Formula & Symmetry & Theory & Result \\
\hline
InSc$_2$Se & R3m, rhombohedral & DFT (r2SCAN) & unscreened Drude plasma energy 3.14 eV; smallest eigenvalue of the unscreened plasma frequency tensor 2.51 eV; ħω of the lowest plasmon 6.20 eV; −ε$_1$/ε$_2$ at 633 nm 0.08; total solar absorptance of an opaque surface 48 %; visible light transmittance of a 10 nm film 34 % \\
Al$_3$Ru$_4$Si & R$\bar{3}$m, rhombohedral & DFT (r2SCAN) & unscreened Drude plasma energy 6.71 eV; smallest eigenvalue of the unscreened plasma frequency tensor 6.29 eV; ħω of the lowest plasmon 1.98 eV; width of the transparent region above the plasmon frequency 0.00 eV; −ε$_1$/ε$_2$ at 633 nm 0.11; total solar absorptance of an opaque surface 36 % \\